DFT results

Formula  System  Method  Remark  Ionization potential [eV]
SnO  nanosheet, +2% uniaxial strain along a shortest lattice vector  PBEsol  -  5.48
WMoSe4  sheet, +1.5% uniaxial strain in its plane, at right angles to a shortest lattice vector  HSE06@PBE  -  5.36
In3GaSe4  nanosheet, +1% biaxial strain in its plane  PBEsol  doubtful  5.86
PtSe2  nanosheet, on the lattice of PtS2  LDA  -  5.26
Si3H  nanosheet, -2% biaxial strain in its plane  LDA  -  4.50
W2SeTe3  sheet, +1.5% uniaxial strain in its plane, at right angles to a shortest lattice vector  HSE06@PBE  doubtful  4.79
FeCl3  nanosheet  PBE  -  7.33
CdF2  sheet  LDA  -  9.02